Calculated properties

Cu3VO3Te (space group #160) was studied in PBEsol, where its mean atomic volume equals 16 Å3/atom.